Computed values

Al2Cu4HfSr (space group P-6m2), with the lattice vectors of CaHfCu4Al2 by DFT-PBEsol => resistivity at 300 K 25.8 μΩ cm
In2CdSiO6 (space group R3), biaxially strained by +0.75% in the (0001) plane by DFT-PBEsol => energy relative to the unstrained cell 1.523 meV/atom, mean in-plane stress, positive in tension 2.830 GPa
Zr3S5Te (space group P3m1), +1.5% uniaxial deformation along [11-20] by MN12-SX => calculated band gap 0.00 eV
Ni2Ce3O6 (space group I4/mmm) by PET-OMat-S (machine-learned potential) (remark: without LO-TO splitting) => highest zone-center phonon frequency 559 cm⁻¹